tetragonal Sr₂Rh₄Sn₃Bi (No. 115) was studied in r²SCAN, where its plasma frequency equals 3.37 eV, its rms Fermi velocity ⟨v_F²⟩^(1/2) equals 4.21 ×10⁵ m/s, its ρλ equals 19.6 ×10⁻¹⁶ Ω m², its minimum unscreened plasma frequency equals 2.05 eV, its maximum plasma frequency equals 3.87 eV and its resistivity × MFP along the best axis equals 14.8 ×10⁻¹⁶ Ω m². Within HSE, monoclinic Sr₄TiMo₃O₁₂ (No. 10) is found to have a computed E_g of 1.07 eV. La2NCl2F (Ibam) was studied in r²SCAN, where its magnitude of the N quadrupole coupling constant equals 0.326 MHz, its highest N NQR frequency equals 0.322 MHz, its V_zz(Cl) equals 0.85 ×10²¹ V/m², its chlorine electric field gradient (EFG) asymmetry parameter equals 0.94, its magnitude of the Cl quadrupole coupling constant equals 1.68 MHz and its highest Cl NQR frequency equals 0.957 MHz. tetragonal ThRh₂Ge₂ (No. 139) was studied in r²SCAN, where its E_f equals -0.92 eV/atom. Within r²SCAN, orthorhombic Ca₆Ag₅ (No. 71) is found to have an average QTAIM charge of Ca of 1.30 e and an average QTAIM charge of Ag of -1.56 e. Within r²SCAN, tetragonal ScMgCu₄Al₂ (No. 123) is found to have an optical absorption per unit volume of a small spherical particle in water between 400 and 700 nm of 18 μm²/μm³ and an optical absorption per unit volume of a small spherical particle in water between 700 and 1350 nm of 4.9 μm²/μm³. monoclinic NaTa₂Si₂O₈(PO₄) (No. 9) was studied in r²SCAN, where its atomization energy per atom with SOC equals 6.40 eV/atom. Within r²SCAN, hexagonal Sc₃RhIn₃Ge₂ (No. 189) is found to have an average QTAIM charge of Sc of 1.52 e, an average QTAIM charge of Rh of -1.46 e, an average QTAIM charge of In of 0.00 e and an average QTAIM charge of Ge of -1.54 e. orthorhombic Ho₂ReC₂ (No. 62) was studied in r²SCAN, where its mean Bader atomic volume of holmium equals 15.4 Å^3, its mean Bader atomic volume of rhenium equals 22.0 Å^3 and its mean Bader atomic volume of carbon equals 14.1 Å^3. tetragonal La₅GeSi₂ (No. 140) was studied in r²SCAN, where its Ge 4p orbital occupancy per atom equals 3.0, its DOS-weighted average of E − E_F over occupied Ge 4p states equals -1.78 eV, its Si 3p orbital occupancy per atom equals 2.8 and its DOS-weighted average of E − E_F over occupied Si 3p states equals -2.12 eV. Within r²SCAN, monoclinic Pd₈PTe₂ (No. 12) is found to have an average QTAIM charge of Pd of -0.08 e, an average QTAIM charge of P of 0.14 e and an average QTAIM charge of Te of 0.25 e. tetragonal Rb₂NaInBr₆ (No. 87) was studied in r²SCAN+rVV10, where its average QTAIM charge of Rb equals 0.87 e, its average QTAIM charge of Na equals 0.87 e, its average QTAIM charge of In equals 1.56 e and its average QTAIM charge of Br equals -0.69 e. Within r²SCAN+rVV10, rhombohedral BaTi₄Se₈ (No. 166) (remark: metallic, and in good metals electrons carry most of the heat) is found to have a bulk modulus divided by modulus of rigidity of 1.63, a longitudinal elastic wave velocity (v_l) of 3.82 km/s, a transverse wave speed c_T of 2.22 km/s, a mean sound velocity v_m of 2.46 km/s, a Debye temperature (Θ_D) of 244 K and a minimum lattice thermal conductivity of 0.51 W/(m K). Within r²SCAN, La2Zn7Sn (P-4m2) is found to have a compression modulus of 75 GPa. Within r²SCAN+rVV10, Y3SnTe2 (C2/c) is found to have a computed E_g of 0.00 eV. Within r²SCAN shifted to the HSE06 gap with spin–orbit coupling, monoclinic K₅NpS₆ (No. 12) is found to have a computed offset of the absorption onset above the band gap of 0.04 eV, a direct absorption onset at α = 10 μm⁻¹ of 2.41 eV, an α_direct at λ = 589 nm of 0.34 per μm and a maximum theoretical PV efficiency for a 0.5-micrometer-thick absorber (direct absorption only) of 23.8 %.